Formula  Space group  System  Functional  Remark  Highest optical phonon frequency at Γ [cm^-1]
Pd$_{2}$In$_{3}$  P$\bar{3}$m1, no. 164  -1% [11$\bar{2}$0] uniaxial strain  HISS  doubtful: differences from other cells or methods may come from unequal k-meshes, smearings or other settings; without LO-TO splitting  189
Ga2AlNSb2  P3m1  -  PBEsol  without LO-TO splitting  578